Simulation summary

Within BEEF-vdW on rev-vdW-DF2 geometries, an ordered monolayer of the phosphonic acid C8H19O3P (R-PO(OH)2 → RPO3H* + ½ H2, R = octyl) on bare CoSi2(111), ending in a Si-Co-Si trilayer (remark: not checked against measurements; a small difference, which magnifies errors; at one density or more, a packing that reacted further is lower, so the layer may not last; at one density or more, a proton has passed between the heads, so the equation gives their average form; at one density or more, includes a rearrangement of the surface) is found to have a differential reaction energy per molecule from 3.28 to 4.10 molecules/nm² (negative = favorable) of -2.1 eV.